Computed values

YRh2Si in P63/mmc was studied in r2SCAN meta-GGA, where its EPC constant λ equals 0.30, its proportion of the total e-ph coupling strength λ carried by the three lowest-lying branches equals 15 %, its superconducting critical temperature T_c equals 0.00 K, its anisotropic superconducting transition temperature equals 0.00 K, its electronic specific heat coefficient γ including electron-phonon enhancement equals 3.3 mJ/(K² mol of formula units) and its spin-summed density of states at the Fermi energy equals 0.27 per eV per atom.
Within r2SCAN meta-GGA, SrAg2Al5 in Immm is found to have an EPC constant λ of 0.34, a proportion of the total e-ph coupling strength λ carried by the three lowest-lying branches of 25 %, a superconducting critical temperature T_c of 0.00 K, an anisotropic superconducting transition temperature of 0.00 K, an electronic specific heat coefficient γ including electron-phonon enhancement of 6.4 mJ/(K² mol of formula units) and a spin-summed density of states at the Fermi energy of 0.25 per eV per atom.
Pd2PtAg in Cmmm was studied in PBEsol with spin–orbit coupling, where its EPC constant λ equals 0.25, its proportion of the total e-ph coupling strength λ carried by the three lowest-lying branches equals 44 %, its superconducting critical temperature T_c equals 0.00 K, its anisotropic superconducting transition temperature equals 0.00 K, its electronic specific heat coefficient γ including electron-phonon enhancement equals 12 mJ/(K² mol of formula units) and its spin-summed density of states at the Fermi energy equals 1.00 per eV per atom.
Within r2SCAN meta-GGA, cubic Laves phase LaIr2 is found to have an EPC constant λ of 0.27, a proportion of the total e-ph coupling strength λ carried by the three lowest-lying branches of 20 %, a superconducting critical temperature T_c of 0.00 K, an anisotropic superconducting transition temperature of 0.00 K, an electronic specific heat coefficient γ including electron-phonon enhancement of 2.5 mJ/(K² mol of formula units) and a spin-summed density of states at the Fermi energy of 0.28 per eV per atom. Experiment gives it a superconducting temperature of 0.48 K.